Calculated properties

MgCd2HgTe4 [P3m1] was studied in LDA, where its energy of formation equals -0.4 eV/atom.
Within r2SCAN, AuSnBi [P-43m, No. 215] is found to have a density of 10.70 g/cm³, a mean distance to the nearest neighbour of 2.916 Å, a lattice constant a of 6.881 Å and a mean distance from the Au site to its 8 nearest neighbours of 2.984 Å.